Computed values

According to r2SCAN, CdHg2Zn2Se5 (I-4m2, #119) (-2% isotropic strain within the (001) plane) (remark: without LO-TO splitting) has a highest Γ-point phonon frequency of 222 1/cm.
At the PBEsol level, GaIn3N3As (P3m1, #156) shows a calculated E_g of 0.00 eV.
At the BEEF-vdW level, Ba2Au3 (R-3m, #166) shows a density of states within about 0.2 eV of the Fermi energy of 0.571 states/eV per atom.
At the PBEsol level, Si2CN4 (Aea2) (-0.5% biaxial strain in the (001) plane) shows a V/N of 13.2 Å3/atom.
At the PBEsol level, CuGaSTe (I2_12_12_1, #24) (remark: doubtful: the gap is so narrow that the bands may be inverted) shows an effective mass of electrons of 0.05 m₀.
According to PBEsol, Ag2CuAl (Imm2) (remark: without LO-TO splitting) has a highest Γ-point phonon frequency of 253 1/cm.
According to PBEsol, Ga2Al2N3P (P3m1) (+2.4% uniaxial strain along [1-100]) (remark: doubtful) has an electrical resistivity at 300 K of 32.9 uOhm cm.
According to PBEsol, Lu2O2Te (P-3m1, #164) has a wavenumber of the lowest-lying optical phonon at the Brillouin zone centre (negative if imaginary) of 98.60 1/cm.
At the HSE06 level, BeHgS2 (Cm, #8) (-0.75% isotropic strain within the (001) plane) shows a calculated E_g (direct) of 2.076 eV.
At the PET-OMat-S (machine-learned potential) level, NiCo2Sn2 (P-6m2) (remark: not the ground state) shows a C44 of 48.67 GPa, a Poisson's ratio ν_H in the Hill approximation of 0.321, a v_L (polycrystal) of 4.653 km s⁻¹, a transverse wave speed c_T in a polycrystalline solid of 2.390 km s⁻¹ and a θ_D from the mean sound velocity of 318.2 K.
According to r2SCAN, Ba2YZrO6 (C2/m) (-2.4% biaxial strain in the (001) plane) has a lattice constant a of 10.27 angstrom, a unit cell dimension b of 5.924 angstrom, a lattice parameter c of 6.151 angstrom, a D_calc of 5.909 g/cm³, an average nearest-neighbor distance of 2.226 angstrom and a shortest center-to-vertex distance in the Zr coordination polyhedron of 2.084 angstrom.
At the r2SCAN level, PbGe7 (I-42m) shows a D_calc of 5.981 g/cm³, an average nearest-neighbor distance of 2.493 angstrom, a lattice constant a of 5.838 angstrom, a lattice parameter c of 11.66 angstrom and an average nearest-neighbor distance at the 4-coordinate Pb site of 2.680 angstrom.
According to PBEsol, Nb2Pd (P4/nmm, #129) (pressurized to 2 GPa) (remark: without LO-TO splitting) has a highest Γ-point phonon frequency of 248 1/cm.
At the PBEsol level, Ti2GaSb3 (P-4m2, #115) shows a wavenumber of the lowest-lying optical phonon at the Brillouin zone centre (negative if imaginary) of 89.89 1/cm.
According to PBEsol, Al4P3N (Pm-3m, #221) has a calculated E_g of 0.00 eV.
According to HSE06, CaMg3Se4 (Cm, #8) (ε = -3.6% along [010], all other strain components zero) has a calculated E_g (direct) of 3.654 eV.
At the HISS level, Hf2SiGeO8 (I-4m2, #119) shows a V/N of 11.1 Å3/atom.
According to HSE06, Ti2PdAu3 (P4mm, #99) has a density of states within about 0.2 eV of the Fermi energy of 0.275 states/eV per atom, a Voigt–Reuss–Hill shear modulus of 68.28 GPa, a VRH-averaged elastic modulus E of 181.6 GPa, a C11 of 221.2 GPa, a C12 of 171.4 GPa and a C13 of 127.6 GPa.
According to PBEsol, Ca2Au4ZnGaIn2 (C222) has a density of states within about 0.2 eV of the Fermi energy of 0.461 states/eV per atom.
At the PBEsol level, BeCdGe2As4 (I-4, #82) shows a m_h* (harmonic average over directions) of 0.083 m₀, a Voigt–Reuss–Hill shear modulus of 38.41 GPa, a VRH-averaged elastic modulus E of 96.80 GPa, a C11 of 102.1 GPa and a C12 of 49.46 GPa.
At the HSE06 level, LuKO2 (R-3m) shows a D_calc of 5.681 g/cm³, an average nearest-neighbor distance of 2.306 angstrom, a lattice constant a of 3.433 angstrom, a lattice parameter c of 21.14 angstrom and an average nearest-neighbor distance at the 2-coordinate K site of 2.420 angstrom.
At the PBEsol level, CaCu2As2 (P-3m1, #164) shows a density of states within about 0.2 eV of the Fermi energy of 0.553 states/eV per atom.
According to MS-B86bl, InGa3PSb3 (P3m1, #156) (fixed InGa3PAs3 cell) has a density of states within about 0.2 eV of the Fermi energy of 0.125 states/eV per atom.
At the LDA (VWN) level, YAuOSe (Cmme, #67) shows an effective mass of electrons of 0.79 m₀.